Calculated properties

* tetragonal TaRu3Ge2(101) surface in P4/mmm, no. 123, 11.4 Å thick film: rev-vdW-DF2 work function φ 4.83 eV
* rhombohedral Ba2IrNiZn6(11-20) surface in R-3m, no. 166, 13.2 Å thick film: r²SCAN+rVV10 work function φ 3.27 eV
* tetragonal Mg2NbPd3(101) surface in P4/mmm, no. 123, 14.1 Å thick film: HSE06 work function φ 3.83 eV
* MnGaSn, film with its surfaces parallel to the (001) planes, t ≈ 12 Å, outermost Sn atoms replaced with In: HISS (remark: doubtful) work function φ 4.50 eV
* Ir3Sn4 in R-3m, (10-11) surface, 3.6 Å film: rev-vdW-DF2 work function φ 4.50 eV
* AgCu3Au4Sn4 in C2/m, (010) surface, 19.6 Å film: PBEsol work function φ 4.62 eV
* cubic TiTaNbIr(110) surface in F-43m, no. 216, 11.2 Å thick film: r2SCAN work function φ 4.45 eV
* tetragonal LaTiAlGe2(100) surface in I-4m2, no. 119, 10.2 Å thick film: PBEsol work function φ 4.00 eV
* tetragonal LaCu2P2(101) surface in I4/mmm, no. 139, 11.0 Å thick film: EV93 work function φ 4.35 eV
* LaIrSn3, (100) film, about 10 Å thick (on the ordered crystal's own axes), with Cd for the outermost Sn: BLYP work function φ 3.45 eV
* orthorhombic nickel diselenide(001) surface, 5.4 Å thick film: HSE06 work function φ 4.84 eV
* monoclinic Ti4TaRu(010) surface in C2/m, no. 12, 4.5 Å thick film: HSE06 work function φ 4.31 eV
* monoclinic Au3GaSn(001) surface in P21/m, no. 11, 8.6 Å thick film: PBEsol work function φ 4.35 eV
* Pt4Ni5 in C2/m, (110) surface, 10.0 Å film: HSE06 work function φ 4.63 eV
* monoclinic HfTi2CrC4(010) surface in C2/m, no. 12, 4.6 Å thick film: r2SCAN work function φ 3.99 eV
* Ta2BSe2, substitutional S impurity at the Se site in a sheet, 1 out of 14: HSE06 (remark: doubtful) work function φ 5.28 eV
* Pd8Al2Sb in C2/m, (100) surface, 13.2 Å film: PBEsol work function φ 4.58 eV
* SrCaAuAg, film with its surfaces parallel to the (110) planes, t ≈ 8 Å, outermost Ag atoms replaced with Cu: PBEsol+D3(BJ) work function φ 2.69 eV
* tetragonal V2Al3(100) surface in P4/m, no. 83, 9.0 Å thick film: r²SCAN+rVV10 work function φ 3.96 eV
* CaPt2GaSi in P4/nmm, (100) surface, 4.1 Å film: r²SCAN+D3(BJ)-ATM work function φ 3.78 eV
* hexagonal Hf6VAs2(10-10) surface in P-62m, no. 189, 19.1 Å thick film: r2SCAN work function φ 3.67 eV
* cubic HfIrCoAl(110) surface in F-43m, no. 216, 6.5 Å thick film: PBEsol work function φ 4.51 eV
* V5Co in Cmmm, (010) surface, 6.1 Å film: HSE06 work function φ 4.98 eV
* hexagonal La6In2Sb(10-10) surface in P-62m, no. 189, 7.5 Å thick film: PBEsol work function φ 3.15 eV
* orthorhombic TiCu2(100) surface in Cmcm, no. 63, 11.8 Å thick film: HSE06 work function φ 4.87 eV
* rhombohedral SrLa2P(11-20) surface in R3m, no. 160, 4.1 Å thick film: HSE06 work function φ 2.43 eV
* Pt2PdTe6, film with its surfaces parallel to the (11-20) planes, t_film ≈ 10 Å, surface ∥ parent {10-10}_hex, Se replacing the outermost Te: r2SCAN work function φ 5.41 eV
* tetragonal TiVZn4(101) surface in P4/mmm, no. 123, 10.6 Å thick film: PBEsol work function φ 4.43 eV
* orthorhombic BaSnBi2(110) surface in Cmcm, no. 63, 9.0 Å thick film: vdW-DF3-opt2 work function φ 3.04 eV
* Mg5YAg6 in P2/m, (001) surface, 14.2 Å film: r²SCAN+D3(BJ)+SOC work function φ 4.11 eV
* tetragonal Mg2Ru2P(100) surface in P4/mbm, no. 127, 9.0 Å thick film: LDA work function φ 3.84 eV
* Nb2GaN in P63/mmc, (10-10) surface, 10.8 Å film: optPBE-vdW work function φ 4.21 eV